F-43m InSb host with selenium incorporated at 6.25% of the antimony lattice positions (9.0×10²⁰ cm⁻³), neutral dopants in a periodic supercell, lattice constants fixed at the undoped r2SCAN+rVV10 values, without SOC; HSE06 on r²SCAN geometries (remark: this method missed its lab check); theoretical change in the band gap (undoped host with as many electrons in jellium): -0.036 eV
GaP:Cd (F-43m, [Cd] = 1.5×10²¹ cm⁻³, 6.25% of the Ga sublattice), neutral dopants in a periodic supercell, undoped r2SCAN lattice parameters, without SOC; TASK on r²SCAN geometries (remark: the same calculation in HSE06 missed its lab check); theoretical change in the band gap (undoped host with as many holes in jellium): 0.047 eV; optical effective mass (undoped host with as many holes in jellium): 0.465 m_e; unscreened plasma energy (undoped host with as many holes in jellium): 2.14 eV
InAlP2 (P-4m2) doped with beryllium to 6.8×10²⁰ cm⁻³ (6.25% of the indium sites), ordered alloy, neutral dopants in a periodic supercell, undoped r2SCAN lattice parameters, without SOC; HSE06 on r²SCAN geometries (remark: this method missed its lab check); theoretical change in the band gap (undoped host with as many holes in jellium): -0.005 eV; optical effective mass (undoped host with as many holes in jellium): 0.621 m_e; unscreened plasma energy (undoped host with as many holes in jellium): 1.23 eV
F-43m InSb host with tellurium incorporated at 6.25% of the antimony lattice positions (9.0×10²⁰ cm⁻³), neutral dopants in a periodic supercell, lattice constants fixed at the undoped r2SCAN+rVV10 values, without SOC; LAK on r²SCAN geometries (remark: the same calculation in HSE06 missed its lab check); theoretical change in the band gap (undoped host with as many electrons in jellium): -0.010 eV
AlAs:Cd (F-43m, [Cd] = 1.4×10²¹ cm⁻³, 6.25% of the Al sublattice), neutral dopants in a periodic supercell, undoped r2SCAN lattice parameters, without SOC; TASK on r²SCAN geometries (remark: the same calculation in HSE06 missed its lab check); theoretical change in the band gap (undoped host with as many holes in jellium): 0.056 eV; optical effective mass (undoped host with as many holes in jellium): 0.579 m_e; unscreened plasma energy (undoped host with as many holes in jellium): 1.80 eV
F-43m BP host with beryllium incorporated at 1.56% of the boron lattice positions (6.7×10²⁰ cm⁻³), neutral dopants in a periodic supercell, undoped r2SCAN lattice parameters, without SOC; LAK on r²SCAN geometries (remark: the same calculation in HSE06 missed its lab check); theoretical change in the band gap (undoped host with as many holes in jellium): 0.010 eV; optical effective mass (undoped host with as many holes in jellium): 0.399 m_e; unscreened plasma energy (undoped host with as many holes in jellium): 1.52 eV
cubic SrTiO3 (Pm-3m) doped with F on 4.17% of the O sites (2.1×10²¹ cm⁻³), neutral dopants in a periodic supercell, undoped r2SCAN lattice parameters, without SOC; r²SCAN (remark: the same calculation in HSE06 missed its lab check; forms that distort the whole host were lower); theoretical change in the band gap (undoped host with as many electrons in jellium): 0.177 eV; optical effective mass (undoped host with as many electrons in jellium): 0.790 m_e; unscreened plasma energy (undoped host with as many electrons in jellium): 1.91 eV